With r2SCAN+rVV10, we obtain for the reaction B-O + H2 → B-H + H-O of one molecule with one B-O bond in borophosphosilicate glass with a 3:2:14 molar ratio of boron to phosphorus to silicon (model composition Si28B6P4O75) (TS for a single representative bond with d(B–O) = 1.35 Å, ∠B–O–Si = 149°, attacked B bonded to 3 O, leaving O to 1 B + 1 Si) (remark: the glass is a bond-switching model; the attacked bond doesn't fully break) a partial charge of the attacked boron from Bader analysis of 2.37 e, an atoms-in-molecules (AIM) net charge of the leaving oxygen of -1.52 e, a net Bader charge on the reacting molecule's attacking H of -0.53 e and a transferred-H Bader charge of 0.51 e.
With r2SCAN, we obtain for two H trapped at one O vacancy in amorphous In–Zn–O with an In:Zn cation ratio of 1:3 (mean value over the sites) (remark: a learned potential made the glass; not checked against measurements) a lowest saddle-point energy relative to the initial site for one H hop between metals, q = 0 of 0.62 eV.
Calculations on the surface reaction TaI5* + AlI3* ⟶ AlI4* + TaI4* on the Al-terminated Al3Ta(110) slab with r2SCAN+rVV10//rev-vdW-DF2 (remark: this method puts whole depositions too far uphill; a bond is so stretched that an adsorbate may be little more than its pieces) yield a surface reaction energy ΔE, each adsorbate in its own cell of -0.39 eV.
Calculations on the C–H complex (C_O–H_i) in HfZrO4 (Pc, No. 7) (polar orthorhombic phase, Hf and Zr in alternate (001) planes, charge -3, at a 4-fold site of O, C1 symmetry, local vibrational mode: the 3rd highest of 4) with PBEsol at r2SCAN's lattice (remark: the structure may be metastable in r2SCAN) yield a harmonic frequency ω of 1004 1/cm.
Calculations on BH2N(CH3)2 on Mo(111) with RPBE//rev-vdW-DF2 (remark: the same calculation in rev-vdW-DF2 missed its lab check) yield an adsorption energy E_ads (negative = bound) of -0.77 eV and a ΔEf [BH3(g)/NH3(g)/CH4(g)/H2(g) reference] of -0.05 eV.
Calculations on the etch step *OH + *OH → *O + H2O(g) (H2O forming from OH and a neighbouring OH; once the site has reacted with 2 HBr) on clean MgO(100) (1.41 nm² supercell) with r2SCAN+rVV10 (remark: the initial surface may have a lower form) yield a zero-point correction to the reaction energy (to the separated products) of -0.07 eV.
With BEEF-vdW on rev-vdW-DF2 geometries, we obtain for an ordered monolayer of the alkene C8H7F9 (Si-H* + R-CH=CH2 → Si-CH2CH2R*, R = 1H,1H,2H,2H-perfluorohexyl) on Si(100)-(2×1):H with one H per dimer Si (packing density 3.38 molecules/nm², 2 per supercell) (remark: this kind of calculation missed its lab check; such changes were mostly too negative) a work function shift relative to the uncoated surface, from the vacuum potential step in the absence of band bending of 0.59 eV.
With r2SCAN+rVV10//rev-vdW-DF2, we obtain for the reaction PhEt* + O* → cyclo[C(CHCH3)CHCHCHCHCH]* + OH* on Ru(0001) (PhEt: ethylbenzene) (remark: not checked against measurements) a surface reaction energy ΔE, each adsorbate in its own cell of 0.09 eV.